Calculated properties

1. Al2Ga2Te2SeS (No. 156): HSEsol theoretical band gap 1.35 eV
2. Sc3In2N5(1 0 0) slab (No. 12), 18.6 Å film: PBEsol surface energy 2.92 J/m2
3. Ti7CrCN3 (No. 5): PBEsol volume 12.1 Å³/atom
4. InGaS2 (No. 160), ultrathin sheet, 3 layers: SevenNet-l3i5+D3(BJ) (machine-learned potential) cleavage energy 0.27 J/m2
5. monoclinic InGaO3 (C2/m): HSE06@PBE theoretical band gap 3.37 eV [experiment: band gap 3.3 eV (β-Ga2O3 type, approximate)]
6. La3Pt3In2Ga (Amm2): LDA density of states within about 0.4 eV of the Fermi level 0.650 states/eV per atom
7. GaAlPSb (No. 160): r2SCAN theoretical band gap 0.66 eV
8. PtPd2Ni3Si3 (No. 38), neutral Pd vacancy, 36-atom cell, from the pure elements: MACE-MPA-0 (machine-learned potential) formation energy 1.49 eV